Computed values

| crystal | space group | case | theory | remark | result |
|---|---|---|---|---|---|
| (111) surface of silicon with one H atop every top-layer Si atom | - | etch step (*Si)GeHF2 → *SiH + GeF2(g) (GeF2 leaving), 1.15 nm² supercell | ωB97M-V//r²SCAN+rVV10 with a CCSD(T) cluster correction | r2SCAN+rVV10 missed its lab check on desorption | net reaction energy after product desorption 0.66 eV; desorption energy (E_des) of the gas-phase product 0.25 eV |
| bare m-WO3(001) surface | - | ordered monolayer of the phosphonic acid C12H24F3O3P (R-PO(OH)2 → RPO3H* + H*, R = 12,12,12-trifluorododecyl, H* on a surface anion) | BEEF-vdW on rev-vdW-DF2 geometries | this kind of calculation missed its lab check; at one density or more, protons moved, so the layer isn't quite the equation's product | energetically most favourable coverage on a per-molecule basis, of 1.84 and 3.69 1.84 molecules/nm² |
| gaseous GaBr2I | - | name: dibromoiodogallium | CCSD(T)//ωB97X-D3(BJ) | - | vertical ionization energy 10.08 eV |
| amorphous InGaZnO4 (cooled at 3 K/ps) | - | O atom (bonded to 1 Ga and 2 Zn; 3.83 Å from the defect) at interstitial H (charge -1; as a hydroxyl; nearest metals Zn at 2.5 Å, Ga at 2.7 Å, Ga at 2.8 Å, Zn at 2.8 Å and In at 2.9 Å) | r²SCAN | not checked against measurements; a learned potential made the glass; metals trap two of the electrons, and in HSE06 such forms are almost never as stable as charge +1; without the cell's charged background, about 0.2 eV higher per unit of positive charge; with the core hole its sign may differ | initial-state O 1s core-level shift (CLS) from the mean O binding energy in the defect-free film -0.28 eV; O 1s binding energy shift in the initial-state approximation, relative to the same atom without the defect 0.16 eV |
| monoclinic HfO2 | - | Cd_Hf defect | r²SCAN with HSE06 band edges + a polaron self-interaction correction | a charge may not be stable; the host's gap may be too narrow; the carriers probably lie mostly on the host's atoms | transition level ε(-2/-1) measured from the VBM 1.30 eV; transition level ε(-2/-1) measured down from the CBM 4.38 eV |
| the aqueous cleavage of the Si-O bond of SiF3-OSi(OH)2F (a cluster model of SiO2) by HF2⁻ | - | 3 further explicit waters, etchant at 1 mol/L, associative path | ωB97M-V/SMD//B3LYP-D4 | this method missed its lab check | complexation free energy at 25 °C (reactant complex minus separated reactants) -1.5 kJ mol⁻¹; ΔG at 25 °C from the separated reactants to the first transition state (Si–F bond formation with hydrogen transfer) 3.6 kJ mol⁻¹; G_rel of the 1st intermediate (adduct, T = 25 °C, referenced to separated reactants) -38.6 kJ mol⁻¹; free energy of the second transition state (Si–F bond formation and hydrogen transfer) with respect to the isolated reactants at 25 °C -18.1 kJ mol⁻¹; second-intermediate free energy referenced to the free reactants (adduct, 25 °C) -45.5 kJ mol⁻¹; Gibbs free energy of the third intermediate (adduct) relative to the separated reactants at 25 °C -53.8 kJ mol⁻¹ |
| amorphous SiO2 with 4.1 OH per nm² | - | reaction O-H* + SiH2(NHtBu)2 → O-SiH2(NHtBu)* + tBuNH2 (first ligand exchange), 1.45 nm² cell | rev-vdW-DF2//r²SCAN+rVV10 | r2SCAN+rVV10 missed its lab check on barriers; one patch of a glass that a learned potential made | Ea from the adsorbed state 0.30 eV; transition-state energy relative to the separated reactants -0.86 eV; reverse reaction barrier relative to the adsorbed product state 0.47 eV; ΔE‡_overall, largest rise from any state to a subsequent one, desorption step included 0.48 eV |
| Si4O5N2 in the amorphous state | - | one N2 molecule, at one cell's bottleneck, in a ring of 6 Si, 3 N and 3 O atoms, centred 1.89 Å from the nearest atom of the undisturbed glass, closest contact N to O 2.50 Å, at the transition state | r²SCAN+rVV10 | a learned potential made the glass | highest harmonic eigenfrequency of the guest with the glass immobilised 2480 cm-1; 2nd highest harmonic frequency of the guest (host atoms fixed) 310 cm-1; harmonic vibrational frequency of the guest's 3rd highest mode with the glass atoms frozen 280 cm-1; 4th highest harmonic eigenfrequency of the guest with the glass immobilised 250 cm-1; 5th highest harmonic eigenfrequency of the guest with the glass immobilised 200 cm-1 |
| S on Mo's site in free-standing monolayer MoS2 (2H) under 4% biaxial tension | - | - | r²SCAN+rVV10 | not checked against measurements | formation energy when neutral (from α-S and bcc Mo) 5.42 eV; formation energy of the neutral defect under Mo-rich conditions 6.74 eV; formation energy of the neutral defect under S-rich conditions 2.79 eV |
| negative-ion formation pathway Al(OAc) + e⁻ → OAc⁻ + Al in the gas phase | - | - | ωB97M-V//ωB97X-D3(BJ) | not checked against measurements | 0 K thermochemical limit for the reaction 2.28 eV |
| gaseous BH(NH3) | - | name: amminehydridoboron | B2GP-PLYP-D3(BJ)//ωB97X-D3(BJ) | not checked against measurements; a ground state's spin is unsure; the ion is at best metastable; a dipole-bound anion wouldn't show in this basis | adiabatic electron affinity (anion is a weakly bound complex of fragments) -0.21 eV |
| NiAl | Pm-3m | Pd migration by the vacancy mechanism, on Ni's site, paired with a vacancy of Ni, rich limits set by the pure elements or spontaneous vacancies, ignoring other compounds | r²SCAN | this method missed its lab check; an upper bound; diffusion in real samples may be far faster | activation energy of diffusion with equilibrium vacancies, Ni-rich 3.78 eV; activation energy of diffusion with equilibrium vacancies, Al-rich 2.73 eV |